Relaxed structures from a DFT study of the reaction Si2H6* → 2 SiH3* on Si-terminated C54-TiSi2(111) precovered with 15.4 F per nm²

They can include metastable forms and reference structures, such as a clean host or a free molecule. Learned potentials proposed many of the starting structures, and made any amorphous part.

A slab (F21Si48Ti24), relaxed in rev-vdW-DF2 with the first 30 atoms held:
93
Lattice="11.8869 0 0 -3.2621 11.4608 0 0 0 25" pbc="T T F"
Si 0.07 2.651 6
Si 6.014 2.651 6
Si 2.945 6.471 6
Si 8.889 6.471 6
Si -0.123 10.292 6
Si 5.82 10.292 6
Si 3.042 1.896 6.934
Si 8.986 1.896 6.934
Si -0.026 5.716 6.934
Si 5.917 5.716 6.934
Si 2.849 9.536 6.934
Si 8.792 9.536 6.934
Ti 5.072 0.384 7.256
Ti 11.016 0.384 7.256
Ti 2.004 4.204 7.256
Ti 7.947 4.204 7.256
Ti -1.065 8.024 7.256
Ti 4.879 8.024 7.256
Ti -0.968 3.448 8.19
Ti 4.975 3.448 8.19
Ti 1.907 7.269 8.19
Ti 7.85 7.269 8.19
Ti -1.162 11.089 8.19
Ti 4.782 11.089 8.19
Si 1.062 1.936 8.512
Si 7.005 1.936 8.512
Si 3.937 5.757 8.512
Si 9.88 5.757 8.512
Si 0.868 9.577 8.512
Si 6.812 9.577 8.512
Si 3.944 1.021 9.375
Si 9.979 1.215 9.426
Si 6.888 5.04 9.418
Si 0.883 5.055 9.392
Si -2.11 8.825 9.433
Si 3.814 8.845 9.44
Si 2.794 3.597 9.548
Si 8.886 3.482 9.737
Si -0.139 7.292 9.684
Si 5.741 7.262 9.667
Si 8.628 11.05 9.66
Si 2.74 11.115 9.72
Si -0.019 2.679 10.731
Si 6.14 2.788 10.66
Si 2.806 6.53 10.659
Si 8.848 6.494 10.711
Si 5.735 10.302 10.734
Si -0.235 10.245 10.754
Ti 7.753 8.782 10.922
Ti 1.911 1.043 10.992
Ti 8.005 1.212 11.038
Ti -1.048 4.995 11.041
Ti 4.816 4.959 10.964
Ti 1.851 8.825 11.065
Si 3.948 2.5 11.278
Ti 10.883 0.381 11.863
Ti 1.995 4.151 11.88
Si 6.754 6.547 11.88
Ti -1.14 7.985 11.887
Ti 4.911 0.271 11.959
Ti 7.826 4.244 11.968
Ti 4.717 7.956 11.969
Si 3.883 10.447 12.206
Si 9.936 2.721 12.309
Si 0.906 6.451 12.255
Si -2.308 10.209 12.269
F 3.795 4.572 12.772
F 2.147 1.261 13.288
Si 7.121 1.77 13.338
Si 10.175 5.599 13.431
F 1.872 8.944 13.546
Si 0.54 1.634 13.629
F 0.966 3.305 13.56
F 0.59 10.934 13.594
F 5.534 1.328 13.728
F 6.852 3.398 13.699
F -2.029 7.243 13.714
Si 0.216 9.269 13.66
F 3.7 7.028 13.774
F 8.616 5.151 13.857
F -2.316 10.414 13.934
F 6.662 10.987 13.871
F 10.019 2.862 13.978
F 5.771 8.608 13.955
Si 5.253 10.168 14.094
Si 2.248 6.349 14.266
F 7.817 1.303 14.714
F -0.871 5.301 14.764
F 2.622 4.971 14.966
F 0.446 1.478 15.211
F -0.083 9.144 15.218
F 1.819 7.242 15.505
F 4.882 10.255 15.627
